rhombohedral AgRb3S2 (R-3c, #167)
functional: r2SCAN+rVV10
dNN(Ag–S): 2.34 Å
dNN(Rb–S): 3.34 Å

delafossite RhPdO2
functional: r2SCAN
interband part of Im ε(ω) at a photon energy of 3 eV: 9.3
interband part of Im ε(ω) at a photon energy of 5 eV: 4.5